| crystal | space group | system | theory | remark | result |
|---|---|---|---|---|---|
| Ge12Sb | C2/m, monoclinic | - | r²SCAN+rVV10 | - | volume per atom 23.7 Å³/atom |
| Be2SnSiP4 | Pmn21, orthorhombic | - | r²SCAN+rVV10 | - | theoretical density 3.31 g cm⁻³; ΔE vs. competing phases 13 meV/atom; cohesive energy (E_coh) 4.14 eV/atom |
| Er5Pd2Au | P4/ncc, tetragonal | - | r2SCAN | 4f moments left out | max. atomic moment 0.05 Bohr magnetons; saturation magnetic polarisation Js 0.05 T; magnitude of the spin polarization at the Fermi level 3 %; lowest energy among non-FM spin configurations, referenced to FM 5 meV per magnetic atom |
| LaScSiS | Cmcm, orthorhombic | - | r2SCAN | - | compression modulus 92 GPa |
| CaNb2O6 | P21/c, monoclinic | - | r2SCAN | - | modulus of rigidity 66 GPa; Young's modulus of elasticity 169 GPa |
| Li13InNb14O28 | P3, trigonal | - | r2SCAN | - | formation energy per atom -2.44 eV/atom |
| Ac2ScN3 | C2/c, monoclinic | - | r2SCAN | - | theoretical density 8.02 g cm⁻³; ΔE vs. competing phases 86 meV/atom; cohesive energy (E_coh) 5.74 eV/atom |
| Mg2PdF6 | P42/mnm, tetragonal | - | r2SCAN | - | net spin moment 0.00 Bohr magnetons per atom |
| Sr3Cl2F4 | I4/mmm, tetragonal | - | r2SCAN | - | compression modulus 59 GPa |
| VFePt2 | Pmmn, orthorhombic | - | r2SCAN | - | theoretical density 14.68 g cm⁻³; ΔE vs. competing phases -28 meV/atom; cohesive energy (E_coh) 5.72 eV/atom; DOS at the Fermi level 0.45 per eV per atom |
| Ca5V3O13 | P63/m | - | r²SCAN+U | - | volume per atom 13.8 Å³/atom |
| Ti10Si3B17 | Imma, orthorhombic | - | r2SCAN | - | surface energy γ of the lowest-energy face in its most stable termination 0.81 J/m^2; work function Φ for the most stable facet and termination 4.73 eV; plan-view Si share of the lowest-surface-energy plane 92 % |
| Ca2Hg5In(0 0 1) | Amm2, orthorhombic | - | r2SCAN | - | r²SCAN adsorption energy E_ads of molecularly adsorbed CO2 -0.67 eV |
| Co48Si23C | Pm | - | r2SCAN | - | max. atomic moment 1.57 Bohr magnetons; saturation magnetic polarisation Js 0.59 T; magnitude of the spin polarization at the Fermi level 32 %; lowest energy among non-FM spin configurations, referenced to FM 10 meV per magnetic atom |
| PaV2Si2C | I4/mmm, tetragonal | - | r2SCAN | - | modulus of rigidity 70 GPa; Young's modulus of elasticity 182 GPa |
| Er2OsPt | Fm-3m | - | r2SCAN | - | volume per atom 19.5 Å³/atom |
| Mg15Si | P-6m2 | (0001) surface, sites: 1 | RPA, on RPBE's structures | - | E_ads(H) from the RPA -0.45 eV |
| PdB | Cmcm, orthorhombic | - | r2SCAN | - | net spin moment 0.00 Bohr magnetons per atom |
| RbTaNb2O8(1 0 0) | P1, triclinic | - | r²SCAN+rVV10 | - | electron affinity at the semilocal level 4.17 eV; semilocal ionization energy 7.09 eV |
| Y4Zr3Ta4C8 | C2/m, monoclinic | - | the learned potential PET-OMATPES (at r²SCAN's structures) | - | ML-potential formation energy E_form -0.664 eV/atom; MLIP energy relative to the mixture of competing phases of other compositions 78 meV/atom; MLIP pressure at the DFT cell 0.4 GPa |
| MgNb3C3 | I4132, cubic | - | r2SCAN | - | theoretical density 6.26 g cm⁻³; cohesive energy (E_coh) 6.58 eV/atom; DOS at the Fermi level 0.286 per eV per atom |
| TlBiMoO5 | P-1, triclinic | - | PBEsol | - | volume per atom 18.3 Å³/atom |
| Na2Li4Mg10O13 | R-3m, rhombohedral | - | r²SCAN+rVV10 | - | theoretical density 3.04 g cm⁻³; ΔE vs. competing phases 74 meV/atom; cohesive energy (E_coh) 4.78 eV/atom; DOS at the Fermi level 0.13 per eV per atom |
| Cu5AuGa2Al4O12 | P2/m, monoclinic | - | r2SCAN | - | modulus of rigidity 81 GPa; Young's modulus of elasticity 213 GPa |